HfTi2N3 in P-3m1 / PET-MAD-S 1.6 (machine-learned potential) / bulk modulus: 242 GPa
InAl2As3 in I-4m2 / DFT-LDA / bulk modulus: 71 GPa
Li2LuInO4 in I-4m2 / GGA-PBE / bulk modulus: 92 GPa
MoReCo2P2 in Pmn2_1 / PET-OMat-S (machine-learned potential) / bulk modulus: 252 GPa
HfSnS4 in P-3m1, fixed HfSnSe4 cell / optB88-vdW / bulk modulus: 14 GPa
LiMoSe2 in R-3m / PET-OMAD-S (machine-learned potential) / bulk modulus: 65 GPa
Pt / EAM (force field) / bulk modulus: 281 GPa [measured: bulk modulus 276 GPa (fcc)]
HfSe2 in Pa-3 / PBE+D3(BJ) / bulk modulus: 93 GPa
CaMg2N2 in P-3m1 / SevenNet-l3i5+D3(BJ) (machine-learned potential) / bulk modulus: 114 GPa
Ni / GGA-PBEsol / bulk modulus: 228 GPa [measured: bulk modulus 186 GPa (300 K)]
rock-salt MgS in Fm-3m / r2SCAN meta-GGA / bulk modulus: 82 GPa [measured: bulk modulus 78.9 GPa]
GaAs in P6_3/mmc / GGA-PBE / bulk modulus: 69 GPa [measured: GaAs (cubic, F-43m): bulk modulus 75 GPa]
Ag3Cu3Sn2 in Pm / PET-OMat-S (machine-learned potential) / bulk modulus: 84 GPa
Ca6BiPbN2 in Fm-3m / GGA-PBEsol / bulk modulus: 57 GPa
BaTiO3 in Pm-3m, on the lattice of PbTiO3 / DFT-LDA / bulk modulus: 239 GPa [measured: unstrained BaTiO3 (cubic perovskite, Pm-3m): bulk modulus 200 GPa]
Ta2W3Nb in Cmm2 / MACE-MPA-0 (machine-learned potential) / bulk modulus: 266 GPa